First-principles data

Within RPA@r2SCAN, HfWCSi (R3m) is found to have a heat of formation of -0.29 eV/atom.

SnGe4Pb7 (P3m1) was studied in PBEsol, where its N(E) within ~0.4 eV of EF equals 0.537 states/eV per atom.

Within SevenNet-l3i5+D3(BJ) (machine-learned potential), Cs3InF6 (I4/mmm) is found to have a lowest optical-branch frequency at the BZ center (negative for an imaginary mode) of -115.1 cm^-1.

Sn2Si2CGe3 (Cmm2) was studied in vdW-DF-C09, where its N(E) within ~0.2 eV of EF equals 0.139 states/eV per atom.